At the rev-vdW-DF2//r²SCAN+rVV10 level, the reaction NH3(g) → NH2* + H* (dissociative adsorption) at two neighbouring rebonded atoms at a step's foot (bare Si and bare Si) on otherwise H-covered Si(001)-2×1 with rebonded SB steps (4.73 nm² cell) (remark: not checked against measurements) shows an adsorption energy before reaction (negative if bound) of -1.42 eV and a reaction energy (from the separated reactants to the product) of -2.49 eV.
At the transition-state theory on r²SCAN+rVV10 level, a single Cu adatom on Ta(110) under 3% of biaxial tension (remark: not checked against measurements; the program warned about an electronic state) shows a rate per path of hopping in the easiest direction (25 °C) of 1.8e+06 s⁻¹, a rate per path of hopping in the easiest direction (100 °C) of 2.6e+07 s⁻¹, a rate per path of hopping in the easiest direction (250 °C) of 5.4e+08 s⁻¹ and a rate per path of hopping in the easiest direction (400 °C) of 2.9e+09 s⁻¹.
At the optB88-vdW//r²SCAN+rVV10 level, the reaction [C4H9S]* + MoCp2H2 → H* + [C4H9S]MoH(C5H5)2* (MoCp2H2 = bis(cyclopentadienyl)dihydridomolybdenum) at a full inhibitor layer of butanethiol (bound by BuSH → C4H9S* + ½ H2; 5.9 per nm²), less one molecule per cell, on bare Mo(110) surface (supercell area of 1.54 nm²) (remark: not checked against measurements; the top may be a constrained point on the way into the layer) shows a transition-state energy (relative to the separated reactants) of 0.22 eV.
At the HSE06 level, substitutional F at the O site in amorphous InGaZnO4 quenched at 270 K/ps (site-averaged) (remark: a learned potential made the glass; not checked against measurements; some of its traps are shallow in r2SCAN, and may ionise in a larger cell) shows a transition level below conduction band (+1/-1) of -0.60 eV.
At the r2SCAN level, SiO2 [P3121, #152] (low-quartz structure, tension ∥ [10-10], all other σij = 0) shows a volume change (at 42.5% tensile strain) of 7.6 % and a volume change (at 43.8% tensile strain) of 8.2 %.
According to rev-vdW-DF2//r²SCAN+rVV10, the ligand transfer F* + AlCl(CH3)2 → Cl* + AlF(CH3)2, which hands Cl to a top Al atom (originally bonded to 3 O and 3 F; already with 1 Cl in place of as many F) on fluorinated α-Al2O3 (0001) surface with an F coverage of 15.3 nm⁻² (cell area 1.37 nm²) (remark: not checked against measurements; a surface atom is also pulled from its site; the product has a lower form) has a reaction energy (from the separated reactants to the separated products) of 1.76 eV and a desorption energy of the gaseous product of 1.36 eV.
At the scalar-relativistic Hartree-Fock level, an isolated system of one neutral silver atom and one neutral tin atom (lowest electronic state found, classical scattering, repulsive part of the potential, vs. center-of-mass energy) (remark: not checked against measurements) shows a momentum-transfer cross section (at 100 eV) of 5.43 Å², a momentum-transfer cross section (at 300 eV) of 3.55 Å², a momentum-transfer cross section (at 1000 eV) of 1.98 Å² and a momentum-transfer cross section (at 3000 eV) of 1.08 Å².
At the r²SCAN+rVV10 level, wurtzite AlN with Si on 6.25% of the cation sites and compensating vacancies on 2.08% of the cation sites ((0001) film at +1% biaxial strain, one quasi-random Al44Si3N48 cell, single domain) shows a clamped-ion piezoelectric constant e33 of -0.38 C/m², an internal-strain part of the piezoelectric constant e33 of 2.08 C/m² and a clamped-ion elastic constant C33 of 461 GPa.
At the r²SCAN ΔSCF on r²SCAN+rVV10 geometries level, a C atom (bonded to 3 H and In, and to Hf of the surface) of intact adsorbed InMe3 on monoclinic HfO2(-111) hydroxylated to 2.3 bridged and 2.3 terminal OH groups/nm² (adsorbed at an areal density of 0.76/nm²) (remark: its lab check passed, but had no case like this) shows a core-level C 1s binding energy (from the vacuum level of the adsorbate-free surface, calibrated to one measured line) of 288.44 eV.
According to PBEsol on r²SCAN geometries, the recoil ejection of Cu from the surface of bare Cu(110) (kick 25° from the outward normal at a random open azimuth to the Cu atom, which has 7 Cu-Cu bonds to the surface and is outermost, 0.72 nm² cell at 0 K) (remark: the same calculation in r2SCAN missed its lab check on differences between elements' cohesive energies) has a frozen-atom removal energy (to take neutral Cu far away with every atom frozen) of 4.43 eV.
According to PBEsol + Boltzmann transport, F-covered hcp Ru(10-10), 7.6 F atoms nm⁻², random deposition followed by annealing (mean of 2 samples, cut with its top layer 0.78 Å above the next, 92 Å² surface cell) (remark: the same calculation in r2SCAN missed its lab check) has a diffuseness 1 - p of electron scattering (share of drift momentum lost, 0 if specular) of 0.805, an added resistivity times thickness per surface of a thick film (averaged over current directions) of 5.46 μΩ cm nm, an added resistivity times thickness per surface of a thick film (current along [1-210]) of 7.26 μΩ cm nm and an added resistivity times thickness per surface of a thick film (current along [0001]) of 3.67 μΩ cm nm.
According to r²SCAN ΔSCF, an In atom (with a share of the trapped electrons; neighbours O at 2.05, 2.07 and 2.29 Å; nearest metal In at 2.87 Å; 1.62 Å from the defect) at an O vacancy (charge 0; the missing O was bonded to 4 In; nearest metals In at 1.6 Å, In at 1.8 Å, In at 2.2 Å, In at 2.5 Å and In at 3.6 Å) in amorphous In2O3 (remark: not checked against measurements; a learned potential made the glass) has a core-level In 3d binding-energy shift (relative to its element's mean in the defect-free film) of -0.39 eV.
At the r²SCAN+rVV10 level, the reaction N-H* + Ru(EtCp)2 → N-Ru(EtCp)* + EtCpH (Ru(EtCp)2 = bis(ethylcyclopentadienyl)ruthenium) at a full inhibitor layer of butyltrihydroxysilane (bound by Si(nBu)(OH)3 + NH2* → SiC4H11O3* + NH3; 3.4 per nm²) on a-Si3N4 with 4.3 NH2/nm² and 4.3 NH/nm² (supercell area of 1.16 nm²) (remark: not checked against measurements; from a constrained structure, not a true saddle; its edge-sharing tetrahedra may be unusually reactive; one patch of a glass that a learned potential made; the slab has a lower form) shows a transition-state energy (relative to the separated reactants) of 5.45 eV, an activation barrier (from the adsorbed state) of 6.41 eV and a shift of the transition-state energy by the inhibitor (inhibited less uninhibited surface, each at its best site) of 3.84 eV.
At the r²SCAN-D4//ωB97X-D3(BJ) level, the gas-phase dissociative electron attachment e⁻ + RuCl(CO) → RuCl⁻ + CO (remark: not checked against measurements; a ground state's spin is unsure) shows a thermochemical threshold energy at 0 K of 0.76 eV.
At the r2SCAN level, Cl_Si at the CoSi2(111)/β-Si3N4(0001) coincidence interface (Si-terminated CoSi2) (Γ = 1/0.49 atoms/nm², 4:1 interface supercell, twisted by 0°, Si3N4 lattice strained -1.2% and -1.2%) (remark: not checked against measurements; an idealized interface, with no sites tried inside the Si3N4; the fracture surfaces are metastable) shows a free-surface segregation energy from a substitutional site in bulk CoSi2 (negative if bound) (solute on the CoSi2 fracture surface) of -3.41 eV.
According to LDA, polar orthorhombic (Pca21) ZrO2 with Ba on 3.12% of the cation sites and compensating vacancies on 1.56% of the O sites (εxx = εyy = +2% referred to the polar phase's (111) plane, this phase's own lowest-energy orientation, one SQS realization, Zr31BaO63) (remark: not checked against measurements) has an energy relative to the polar Pca21 film of 0.0 meV per formula unit.
At the HSE06 on r²SCAN geometries level, an O atom (bonded to 4 Zn; 3.06 Å from the defect) at an O vacancy (charge 0; the missing O was bonded to 1 Ga and 2 Zn; nearest metals Zn at 1.5 Å, Ga at 1.6 Å, Zn at 1.8 Å, Zn at 3.4 Å and In at 3.6 Å) in amorphous InGaZnO_x (In/Ga/Zn molar ratio 1/1/4) (remark: such values missed their lab check; a learned potential made the glass) shows a quadrupole coupling C_Q of ¹⁷O of -1.67 MHz.
At the rev-vdW-DF2 level, the reaction SiH* → H* + Si* on Rh(211) precovered with 20.6 Si per nm² (1.07 nm² cell) (remark: not checked against measurements; the surface itself rearranges; the layer rearranges into a lower form than its reference; an adsorbed state may be short-lived; the layer has a lower arrangement that the search missed) shows a reaction energy (each species adsorbed separately) of 0.21 eV.
At the r²SCAN ΔSCF on HSE06 geometries level, a Si atom (bonded to 4 O at 1.60 to 1.64 Å; 5.6 Å into the amorphous SiO2 from the interface) in a stack of SiO2 on Si(111) (model 2) (remark: atoms' shifts narrowly missed their lab check; one small model of the interface; the frozen core made Si's shifts 12% too large in test molecules; includes this model's interface dipole) shows a core-level Si 2p binding-energy shift (relative to the mean line inside the Si) of 4.16 eV.
At the r2SCAN level, TiN [Fm-3m, #225] (under [221] uniaxial tensile stress) (remark: past the first instability in r2SCAN) shows a distance between the Ti-N neighbours that the load stretches most (at 15% tensile strain) of 2.242 Å, a distance between the Ti-N neighbours that the load stretches most (at 17.5% tensile strain) of 2.269 Å, a distance between the Ti-N neighbours that the load stretches most (at 20% tensile strain) of 2.296 Å, a distance between the Ti-N neighbours that the load stretches most (at 22.5% tensile strain) of 2.326 Å, a distance between the Ti-N neighbours that the load stretches most (at 25% tensile strain) of 2.357 Å and a distance between the Ti-N neighbours that the load stretches most (at 27.5% tensile strain) of 2.390 Å.
According to LDA on r²SCAN+rVV10 geometries, a vacuum-separated ZrO2 (100) slab containing 6 cation planes and constructed from the non-centrosymmetric orthorhombic structure (space group Pca2_1) (polar axis c, 1×2 cell, bare, doped with 1 La for Zr and 1 interstitial H per 51 Å² cell, dopants in the second cation layer) (remark: not checked against measurements; includes a move of the H to the surface) has a solution energy (taking up hexagonal La2O3 and H2O and giving off monoclinic ZrO2) of -0.673 eV per La and a change on doping in the vacuum-level step (face near the dopants minus far face) of -1.54 eV.
At the ωB97M-V//r²SCAN+rVV10 level, the reaction Hf(SCH3)3* + F* → Hf vacancy + HfF(SCH3)3(g) at a top Hf atom (originally bonded to 6 F) on HfF4(100) facet (cell area 1.52 nm²) (remark: not checked against measurements; a state may be metastable) shows a desorption energy of the etch product of 4.23 eV.
At the RPBE//r²SCAN+rVV10 level, the reaction Mg* + 2 Htfac(g) → Mg vacancy holding 2 H + Mg(tfac)2(g) (tfac = trifluoroacetylacetonate) at a top Mg atom (originally bonded to 5 O) on clean MgO(100) (cell area 1.41 nm²) (remark: r2SCAN+rVV10 missed its lab check on which materials etch) shows an overall reaction energy per atom removed of -0.15 eV.
At the r²SCAN+rVV10//rev-vdW-DF2 level, Hf(N(CH3)2)3Cp(NH) adsorbed on Hf/N-terminated HfN(100) (remark: the same calculation in rev-vdW-DF2 missed its lab check) shows a formation energy (against Hf(s), CH4(g), NH3(g) and H2(g)) of 4.85 eV.